DFT results

In experiments on undoped Si3N4 (amorphous), the band gap is 5.0 eV (stoichiometric). According to LAK, S substituting for N (site 2 of 2) in β-Si3N4 [P63/m] (1 in 16) has a calculated widest DOS gap near the Fermi level EF of 1.864 eV and a calculated energy separation between the highest filled and lowest empty states of 1.751 eV.

When bulk TlInS2 (C2/c) is measured, the band gap is 2.2 eV (indirect). At the PBEsol level, the (11-20) surface of TlInS2-III [P63/mmc] (3.8 Å film) shows a calculated Eg of 1.98 eV.

At the rev-vdW-DF2 level, a sheet of Ga2SeS [R3m] (2 layers) (remark: doubtful) shows an ionization potential (IP) of 5.52 eV.

According to rev-vdW-DF2, MoReS4 [Cc] has a volume of 17.7 A^3/atom.

At the PBE level, neutral interstitial H in Mg2AsH [P4/mmm] (supercell size: 32 atoms) (remark: doubtful) shows a D(E) averaged from about 0.4 eV below to about 0.4 eV above EF of 0.135 states/eV per atom.

According to vdW-DF-C09, an AlB3N3P(010) slab [Cm] (d_slab = 7.0 Å) has an electron affinity χ of 4.26 eV.

At the SevenNet-l3i5 (machine-learned potential) level, L12 TiCo3 [Pm-3m] shows an enthalpy of formation of -0.31 eV per atom.

At the r2SCAN level, a Si-on-As substitution (4-fold site) in YCuAs2 [P4/nmm] (site fraction 1/16) shows a D(E) averaged from about 0.4 eV below to about 0.4 eV above EF of 0.277 states/eV per atom.

According to PBEsol, PdNiSi [Cm] has a D(E) averaged from about 0.4 eV below to about 0.4 eV above EF of 0.266 states/eV per atom.

At the MACE-MPA-0 (machine-learned potential) level, CrMnB8 [C2/m] shows an incompressibility of 297 GPa.

At the PBE level, a marcasite ferrous disulfide(010) slab (d_slab = 8.1 Å) (remark: doubtful) shows an average nearest-neighbour interatomic distance of 2.184 Å, a slab thickness between the outermost nuclei of 6.772 Å and a minimum distance between any two atoms of 2.119 Å.

At the revTPSS level, a barium zinc oxysulfide(100) slab [Cmcm] (d_slab = 3.9 Å) shows a calculated Eg (direct) of 2.901 eV.

At the HSE06@PBE level, the (110) surface of Ca4ZnO5 [I4/m] (21.1 Å film) shows an ionization potential (IP) of 4.86 eV.

At the PET-OMat-S (machine-learned potential) level, neutral interstitial In in In2BAs3 [P3m1] (biaxially strained by +3% in the (0001) plane (ordered-cell indices), supercell of 24 atoms, chemical potentials of the pure elements) shows an energy of formation of 0.91 eV.

According to r2SCAN, RbKBa3Sr3 [Pm] has a volume of 66.3 A^3/atom.

At the PET-OMAD-S (machine-learned potential) level, W substituting for Hf in HfTiSi4 [F222] (1 in 6) shows a substitution energy E_sub of 0.29 eV.

According to LDA, a sheet of ZrTiN2Cl2 [P2/m] (1 layer) has an electron affinity χ of 5.94 eV.

According to PBE, a vanadium-on-Mo substitution (site 1 of 2) in TaMoN2 [P-3m1] (site fraction 1/8) has a substitution energy E_sub of -1.13 eV.

According to PBE, Pb6SeTe5 [P-1] has an a of 4.598 Å, a lattice constant b of 7.963 Å and a c of 12.16 Å.

At the SevenNet-0 (machine-learned potential) level, ZrTiInN [P-6m2] (remark: without LO-TO splitting) shows a highest optical phonon frequency at Γ of 474 cm^-1.

At the LDA level, Pb5Se3Te2 [C2/m] shows a calculated Eg of 0.33 eV.

According to PBEsol, a Nb2MoSi6(001) slab [C222] (d_slab = 19.6 Å) has a specific surface energy of 2.38 J m-2.

At the PBE level, Hf2Zr4C3N3 [C2/m] shows a minimum distance between any two atoms of 2.258 Å.

According to SCAN, an As-on-Si substitution (site 3 of 5) in W4GeSi7 [Amm2] (site fraction 1/14) has a D(E) averaged from about 0.4 eV below to about 0.4 eV above EF of 0.149 states/eV per atom.